Calculated properties

When the second transition state in the aqueous cleavage of the Si-B bond of SiH2(OH)-BH3⁻ (a cluster model of boron-doped silicon) by water (helped by NH3) (3 further explicit waters, etchant at 1 mol/L, direct path with no adduct; at this point: Si-O forms, Si-B breaks and 2 H transfers) is calculated with ωB97M-V/SMD//B3LYP-D4, the Wiberg bond index of the Si–B bond to the leaving group is 0.20, the IAO charge on the central Si atom is 1.24 e, the charge of the departing B atom in the intrinsic atomic orbital basis is -0.35 e and the forming-bond Si–O Wiberg index is 0.14.